Crystal; Symmetry; System; Functional; Remark; Nuclear quadrupole coupling constant C_Q of ⁴⁷Ti [MHz]
periclase (MgO); -; pair made of a substitutional Ti impurity at the Mg site and a Mg vacancy defect, charge +1, spin 1/2, about Cs symmetry, nucleus: Ti with 6 O at 1.87 to 2.11 Å, part of the defect, 4.57 Å from the atom with the most spin; DD-PBE0 on HSE06 geometries; "not checked against measurements; HSE06, which gave the structure, may spread the hole too far"; -15.4
rutile TiO2; P42/mnm; Os on Ti's site, charge -1, spin 1/2, about C2h symmetry, nucleus: Ti with 6 O at 1.93 to 2.03 Å, 3.58 Å from the atom with the most spin, mean of 4 alike; r²SCAN on HSE06 geometries; not checked against measurements; -19.1
monoclinic ZrO₂; P2₁/c; pair made of a substitutional Ti impurity at the Zr site and a substitutional Y impurity at the Zr site, charge 0, spin 1/2, about C1 symmetry, nucleus: Ti with 6 O at 1.85 to 2.14 Å, part of the defect, 2.85 Å from the atom with the most spin; r²SCAN on HSE06 geometries; "not checked against measurements; a lower, rearranged state exists"; -14.2
HfSiO4; I41/amd; Ti on Hf's site, charge -2, spin 1, about Cs symmetry, nucleus: Ti with 8 O at 2.12 to 2.71 Å, part of the defect and with the most spin; r²SCAN on HSE06 geometries; not checked against measurements; -40.8